Formula & Space group & System & Functional & Binding energy E_b for Y_Hf^0 + H_i^+ → (Y_Hf-H_i)^+ (> 0 is attractive) [eV] & Binding energy E_b for Y_Hf^- + H_i^+ → (Y_Hf-H_i)^0 (> 0 is attractive) [eV] & Binding energy E_b for Y_Hf^- + H_i^- → (Y_Hf-H_i)^2- (> 0 is attractive) [eV] \\
\hline
monoclinic HfO2 & P21/c & Y on Hf's site next to interstitial H & PBE0 & 0.21 & 0.40 & -0.08 \\